DFT results

Formula; Symmetry; Case; Theory; Remark; Result
monoclinic TaMo3Se8; Pm, monoclinic; -; HSE06+D3(BJ); doubtful: the average over energy may be far from the value at the Fermi level itself, and can even change the other way; electronic density of states near the Fermi level (within about 0.4 eV) 0.228 states/eV per atom
rhombohedral ordered GaAs0.375P0.125Sb0.5; R-3m, rhombohedral; -; MACE-MPA-0 (machine-learned potential); -; V/N 21.2 Å³/atom
tetragonal ordered TiCoNiGa0.5Al0.5; P-4m2, tetragonal; neutral titanium vacancy (site 2 of 2), 32-site supercell; r2SCAN+rVV10; -; "electronic density of states near the Fermi level (within about 0.4 eV) 0.349 states/eV per atom; spin polarisation of the electronic states near the Fermi level 58.67 %; total spin magnetic moment of the cell 12 Bohr magnetons; largest single-site spin moment (m_max) 1.365 Bohr magnetons"
orthorhombic Mg2SiO4; Cmc21, orthorhombic; -; HSE06; -; "length of lattice vector a 2.759 Å; lattice constant b 9.376 Å; cell parameter along the c axis 9.354 Å"
tetragonal Zr4GaSi; I422, tetragonal; -; HSE06; -; formation energy -0.70 eV/atom
rhombohedral CsNiF3; R3m, rhombohedral; antimony atom occupying a nickel lattice site (site 1 of 2), substituted fraction x = 1/6; r2SCAN+rVV10; doubtful: the moment doesn't fit the electron count, so bands are partly filled on this k-mesh; "computed largest energy gap near the Fermi level 1.588 eV; computed ε(lowest unoccupied) − ε(highest occupied) 0.000 eV"
monoclinic CsZnI3; C2/m, monoclinic; (001) slab, thickness t = 12.3 Å; r²SCAN; -; E_vac − E_VBM 5.98 eV
W2IrRh; I4/mmm; (100) surface, 3.9 Å film; r²SCAN; -; electronic density of states near the Fermi level (within about 0.2 eV) 0.839 states/eV per atom
hexagonal MoN; P63/mmc, hexagonal; iron atom occupying a molybdenum lattice site (site 2 of 2), substituted fraction x = 1/16; BEEF-vdW; -; "electronic density of states near the Fermi level (within about 0.4 eV) 0.437 states/eV per atom; spin polarisation of the electronic states near the Fermi level -0.37 %; total spin magnetic moment of the cell 3.718 Bohr magnetons; largest single-site spin moment (m_max) 3.090 Bohr magnetons"
tetragonal CaTi2Ga4; I4/mmm, tetragonal; neutral native gallium interstitial, 28-site supercell; SOGGA; -; electronic density of states near the Fermi level (within about 0.4 eV) 0.699 states/eV per atom
HfCrP; P-62m; (10-10) surface, 17.0 Å film; PET-OMat-S (machine-learned potential); -; surface formation energy 2.17 J/m^2
cubic MnFeSi2; Fm-3m, cubic; copper atom occupying a manganese lattice site, substituted fraction x = 1/8; r2SCAN+rVV10; -; electronic density of states near the Fermi level (within about 0.4 eV) 0.549 states/eV per atom
Ni3AgSn2Bi; Cm; (010) surface, 10.4 Å film; PBEsol; -; electronic density of states near the Fermi level (within about 0.2 eV) 0.660 states/eV per atom
monoclinic Sc8Cd3Ag; C2/m, monoclinic; -; PBEsol; -; "electronic density of states near the Fermi level (within about 0.4 eV) 1.390 states/eV per atom; ΔH_mix relative to Sc2Cd (I4/mmm) and Sc2Ag (I4/mmm) 10.92 meV/atom"
monoclinic Ir2Sn3; C2/c, monoclinic; (110) slab, thickness t = 10.3 Å; r²SCAN; -; electronic density of states near the Fermi level (within about 0.2 eV) 0.442 states/eV per atom
orthorhombic ordered Hf0.5Zr1.5N; Cmmm, orthorhombic; niobium atom occupying a hafnium lattice site, substituted fraction x = 1/4; optB88-vdW; -; electronic density of states near the Fermi level (within about 0.4 eV) 0.501 states/eV per atom
monoclinic Ba4AgGe; C2/c, monoclinic; neutral antisite germanium on the silver sublattice, 24 atoms per supercell, pure elements as reference; MACE-MPA-0 (machine-learned potential); -; defect formation energy -0.86 eV
orthorhombic La4PdPtN4; Cmmm, orthorhombic; -; SevenNet-l3i5 (machine-learned potential); -; V/N 18.3 Å³/atom
La5PAs4; Immm; -; HISS; -; computed bandgap 0.20 eV
monoclinic LiLa2RuO6; P21/c, monoclinic; neutral antisite lanthanum on the ruthenium sublattice, 40 atoms per supercell, pure elements as reference; BLYP; "not the ground state; doubtful: it includes the strain energy of another functional's geometry"; defect formation energy 0.47 eV
monoclinic Zr2Mo3Si4; P21/c, monoclinic; (010) slab, thickness t = 13.4 Å; HSE06; -; work function Φ 3.62 eV
hexagonal ZrAuIn; P63/mmc, hexagonal; (11-20) slab, thickness t = 4.8 Å; r²SCAN; -; work function Φ 4.34 eV
monoclinic LaY5As6; C2/m, monoclinic; -; SevenNet-0 (machine-learned potential); -; frequency of the lowest Γ-point optical mode (negative values denote imaginary frequencies) 83.38 cm-1
CsKSiH6; F-43m; -; PBEsol; -; m_e* 0.44 m_e
rhombohedral Ir3S8; R-3, rhombohedral; -; r²SCAN; -; electronic density of states near the Fermi level (within about 0.4 eV) 0.232 states/eV per atom
tetragonal Y2IrIn; P4/mmm, tetragonal; zinc atom occupying an indium lattice site, substituted fraction x = 1/8; r2SCAN+SOC; -; electronic density of states near the Fermi level (within about 0.4 eV) 0.528 states/eV per atom
tetragonal VWSn; I4/mmm, tetragonal; (101) slab, thickness t = 6.2 Å; r²SCAN; -; work function Φ 3.88 eV
triclinic ordered Ba0.5Sr0.25Ca0.25Se0.75S0.25; P1, triclinic; -; r2SCAN+rVV10; doubtful: it includes the strain energy of another functional's geometry; formation energy -2.37 eV/atom
tetragonal La5Zn3; P4/mmm, tetragonal; -; HSE06; -; electronic density of states near the Fermi level (within about 0.4 eV) 0.830 states/eV per atom
orthorhombic Hf2NiC; Cmcm, orthorhombic; (110) slab, thickness t = 9.8 Å; HISS; -; work function Φ 3.28 eV
orthorhombic MoNi2; Cmcm, orthorhombic; (001) slab, thickness t = 10.4 Å; MS1; -; work function Φ 4.95 eV
monoclinic Na2CN2; C2/m, monoclinic; (010) slab, thickness t = 14.8 Å; r²SCAN; -; E_vac − E_VBM 4.58 eV